Computed values

Task: estimate the GFN1-xTB (tight binding) result for ZrSe₂ (P4₂/nmc).
Answer: energy relative to the Pca21 structure 76.88 meV/atom

Q: What does DFT-PBE give for beta′-ZnAg (Pm-3m) (+1% uniaxial deformation along [111], cell otherwise fixed)?
A: The mean distance to the nearest neighbour is 2.760 Å, the shortest distance from Ag to its first shell of neighbours is 2.760 Å and the longest distance from Ag to its first shell of neighbours is 2.785 Å.

Task: estimate the DFT-PBEsol result for Pt₆GeSi₂ (P31m).
Answer: density of states within about 0.2 eV of the Fermi level 0.177 states/eV per atom

Q: What does MACE-MPA-0 (machine-learned potential) give for Ti₂ZrCo₂ (I4/mmm) (remark: doubtful: it relaxed to a cell whose proportions differ from the given one's by over 8%)?
A: The elastic constant C44 is 31.82 GPa, the Poisson's ratio (Hill average) is 0.406, the longitudinal speed of sound in a polycrystal is 5.223 km/s, the transverse speed of sound in a polycrystal is 2.080 km/s and the elastic Debye temperature is 279.8 K.